DFT results

With PBEsol, we obtain for MgZr2O5 [Cmcm] (-1.5% biaxial strain in the (001) plane) a strain energy E_s of 6.840 meV per atom and a mean in-plane stress σ_∥ (positive = tensile) of -5.348 GPa.
Calculations on rutile titanium(IV) oxide (+2.4% (001) biaxial strain) with PBEsol yield a strain energy E_s of 12.33 meV per atom and a mean in-plane stress σ_∥ (positive = tensile) of 8.000 GPa.
With PET-OMAD-S (machine-learned potential), we obtain for NiPtZr2 [Amm2] (-1.5% (001) biaxial strain) a strain energy E_s of 5.476 meV per atom and a mean in-plane stress σ_∥ (positive = tensile) of -3.424 GPa.
With MEAM (force field), we obtain for Al3Pt5 [Pbam] (-1.2% (001) biaxial strain) a strain energy E_s of 3.894 meV per atom and a mean in-plane stress σ_∥ (positive = tensile) of -3.736 GPa.
With PBEsol, we obtain for SnGeSi2O8 [P1] (+1.2% (001) biaxial strain) a strain energy E_s of -0.021 meV per atom and a mean in-plane stress σ_∥ (positive = tensile) of 0.335 GPa.
Calculations on lanthanum orthotantalate [P2/c] (-1% [001] uniaxial strain) with PET-OMat-S (machine-learned potential) yield a strain energy E_s of 0.820 meV per atom and a σ (uniaxial, tension positive) of -1.826 GPa.
Calculations on AlGaO3 [R3c] (+0.8% (0001) biaxial strain) with MACE-MPA-0 (machine-learned potential) yield a strain energy E_s of 1.811 meV per atom and a mean in-plane stress σ_∥ (positive = tensile) of 3.852 GPa.
Calculations on elemental selenium [P3_121] (+2.4% (0001) biaxial strain) with PET-OMat-S+D3(BJ) (machine-learned potential) yield a strain energy E_s of 2.618 meV per atom and a mean in-plane stress σ_∥ (positive = tensile) of 0.684 GPa.